Simulation summary

MACE-MPA-0 (machine-learned potential) gives tetragonal GeSiO₄ in P-42₁m an average volume per atom of 8.9 Å3/atom.

GFN1-xTB (tight binding) gives trigonal Al₄Ga₄P₇As in P3m1 an average volume per atom of 22.0 Å3/atom.

PBE predicts that monoclinic Zn₄Cu in C2/m (+3% uniaxial strain along [100]) has a first-shell Cu bond distance (max.) of 2.726 angstrom and a mean strain normal to the load axis of -0.603 %.

r2SCAN+D3(BJ)-ATM predicts that InSc3N4 in Pmm2 has a lowest Γ-point phonon frequency excluding acoustic modes (imaginary reported as negative) of 82.44 cm^-1, a mean clamped-ion dielectric constant of 6.705 and a long-wavelength refractive index n_∞ averaged over polarisation directions of 2.589.

PBEsol+D3(BJ) predicts that monoclinic Hg₂CdS₃ in Cm (-2% biaxial strain in the (100) plane) has a strain energy E_s of 5.555 meV atom⁻¹ and a half-trace of the in-plane stress tensor (compression negative) of -1.794 GPa.

PBE predicts that InNaS in P4/mmm has an elastic stiffness constant C13 of -1.43 GPa, an elastic stiffness constant C33 of 99.96 GPa, an elastic stiffness constant C44 of 7.04 GPa, a Poisson's ratio (Voigt–Reuss–Hill average) of 0.249, a longitudinal wave velocity of the polycrystalline aggregate of 3.449 km s⁻¹ and a polycrystalline shear wave velocity of 1.995 km s⁻¹.

BLYP predicts that rhombohedral Ni₂TiSrSb₂ in R3m has a ΔE_f of -0.53 eV atom⁻¹.

revPBE+D3(BJ) predicts that hexagonal CdS in P6₃mc (on the lattice of CdSe) has an arithmetic mean of the Voigt and Reuss shear moduli of 17.13 GPa, a VRH Young's modulus of 43.38 GPa, an elastic stiffness constant C11 of 55.25 GPa, an elastic stiffness constant C12 of 21.53 GPa and an elastic stiffness constant C13 of 15.69 GPa. Measurements on unstrained CdS (P63mc) find a Young's modulus of 42 GPa. Measurements on unstrained CdS (hexagonal, P63mc) find a shear modulus of 15 GPa (293 K, polycrystal average from single-crystal data), a C11 of 85.65 GPa (single crystal, 298 K) and a C13 of 45.67 GPa (single crystal, 298 K). Measurements on unstrained CdS (wurtzite, P63mc) find a C12 of 58.1 GPa (300 K).

revPBE+D3(BJ) gives tetragonal InAu in P4/mmm (+1% uniaxial strain along [001]) a lowest Γ-point phonon frequency excluding acoustic modes (imaginary reported as negative) of 73.26 cm^-1.

MACE-MPA-0 (machine-learned potential) gives cubic TiCoF₆ in Fm-3m (remark: not the ground state) an average volume per atom of 15.2 Å3/atom.

PBEsol predicts that rhombohedral TiSi₃O₈ in R-3m (-2.25% biaxial strain in the (11-20) plane) (remark: doubtful) has a conduction-band effective mass of 3.53 m0.

PBE+D3(BJ) predicts that hexagonal GaInLa in P-6m2 has a D(E) averaged from about 0.2 eV below to about 0.2 eV above E_F of 0.513 states/eV per atom and an average Fermi velocity of 5.497 10⁵ m/s.

r2SCAN predicts that GaAlNP in R3m (at 2.5 GPa) has a volume change of -1.928 %.

PBE gives wurtzite CuI in P6₃mc (+1.6% uniaxial strain along [0001]) a lowest Γ-point phonon frequency excluding acoustic modes (imaginary reported as negative) of 42.11 cm^-1.

HSE06@PBE predicts that KBiHf2O6 in Amm2 has a theoretical bandgap of 5.20 eV.

rSCAN predicts that fcc Cu has a D(E) averaged from about 0.2 eV below to about 0.2 eV above E_F of 0.283 states/eV per atom and an average Fermi velocity of 11.55 10⁵ m/s.